DFT results

Formula & Space group & System & Theory & Remark & Result \\
\hline
Fe2CuPt & No. 123 & - & r2SCAN+rVV10 & - & calculated band gap Eg 0.00 eV \\
Ga5N2AsSb2 & R3m & - & PET-OMat-S (machine-learned potential) & - & cell volume per atom 20.8 A^3/atom \\
Sr3Se2Te & No. 164 & - & GGA-PBEsol & - & heat of formation -1.95 eV/atom \\
Al3P2As & No. 44 & +1.6% biaxial strain in the (001) plane, other dimensions held & r²SCAN & - & mean nearest-neighbour distance 2.407 Å; shortest Al nearest-neighbour distance 2.395 Å; longest Al bond length in the first coordination shell 2.479 Å \\
Sn2Ge2STe2Se & No. 6 & - & r2SCAN+rVV10 & - & heat of formation -0.24 eV/atom \\
AgGaGe5 & No. 123 & - & LDA & doubtful: it includes the strain energy of another functional's geometry & heat of formation 0.32 eV/atom \\
Ba2AgAsO6 & No. 87 & - & N12 & - & calculated smallest valence-to-conduction band gap at the same k-point 0.527 eV \\
PtCo3Si4 & No. 146 & - & PET-OMAD-S (machine-learned potential) & - & K0 223 GPa \\
LaLiO2 & P63/mmc & - & WC & - & heat of formation -2.90 eV/atom \\
MgCaS2 & No. 166 & - & HSE06+BSE & - & binding energy E_bind of the lowest momentum-direct exciton 0.447 eV; n_BSE(589 nm) 2.456 \\
Mg2Pb2PAs3 & C2 & - & PET-OMAD-S (machine-learned potential) & - & Debye temperature derived from elastic moduli 197.6 K \\
CdB2C2 & Pnnm & - & PET-OMat-S (machine-learned potential) & - & heat of formation 0.25 eV/atom \\
SrAg2GeS4 & No. 23 & on the lattice of BaAg2GeS4 & r²SCAN & - & mean nearest-neighbour distance 2.425 Å; mean bond length between the Sr site and its 8 nearest neighbours 3.301 Å \\
InGaSn2 & P4/mmm & - & GGA-PBEsol & - & electronic density of states near the Fermi level (within about 0.2 eV) 0.455 states/eV per atom; average Fermi velocity 12.03 10⁵ m/s; direction-averaged ωp 9.838 eV; Drude ħω_p (ab-plane component) 9.997 eV; Drude ħω_p (c-axis component) 9.513 eV; ⟨ρλ⟩ (orientational average) 7.339 10⁻¹⁶ Ω m² \\
CaZnGa2 & R-3m & - & GGA-PBEsol & - & cell volume per atom 20.4 A^3/atom \\
Ni3PdIn8 & No. 221 & - & MACE-MPA-0 (machine-learned potential) & - & lowest Γ-point phonon frequency excluding acoustic modes (imaginary reported as negative) 65.38 cm^-1 \\